PbPtBr6 (R-3)
functional: r2SCAN+rVV10
volume per atom: 30 Å³/atom

Na2LiSb (P63/mmc)
functional: r2SCAN+rVV10
volume per atom: 25 Å³/atom